Calculated properties

HSE06 run on C1 Ge3 Si2 in Imm2, +1.5% shear, axes [010] and [100] (remark: doubtful) finished: calculated band gap = 0.3 eV